crystal  symmetry  system  measured  theory  remark  electron work function [eV]
Ru2WTa3  -  (101)-oriented film, approx. thickness: 9 Å, orientation: {310} (parent cubic basis), substitution: Co for outermost Ru  -  DFT (PBEsol)  -  4.50
(0 0 1) Ag3Te2 surface  P-42_1m  film 10.2 angstroms in thickness  -  HSE03  -  5.31
ScIBr  P21/m  sheet, 2 layers  -  HSE06+D3(BJ)  -  3.17
(0 1 0) SiC surface  Amm2  film 15.7 angstroms in thickness  SiC (phase not stated): work function 3.5 eV (thermionic emission)  DFT-LDA  -  4.50
TaZr3S8  R-3m  2D sheet, 2-layer  -  BEEF-vdW  -  5.57
Nb2Te  C2/m  (110) surface, 10.2 Å film  -  HSE06 hybrid DFT  -  3.67
(1 0 0) AlCoNb surface  Pnma  film 12.1 angstroms in thickness  -  r2SCAN meta-GGA  -  4.26
(11-20) VNbCSn surface  P-6m2  film 6.3 angstroms in thickness  -  HSE12  -  3.97
(1 0 0) CuSr2O2ClI surface  I4mm  film 7.9 angstroms in thickness  -  DFT (PBEsol)  -  4.23
(11-20) ordered Ge0.5Si2.5C surface  P3m1  film 5.0 angstroms in thickness  -  HSE06 hybrid DFT  doubtful: this k-mesh is coarse for a metal  5.32
Pd2Te3  -  (10-10)-oriented film, ca. 11 Å thick, outermost tellurium exchanged for selenium  -  optPBE-vdW  -  5.31
Sn2AgPd  -  (11-20)-oriented film, thickness ≈ 10 Å  -  HSE06 hybrid DFT  -  4.48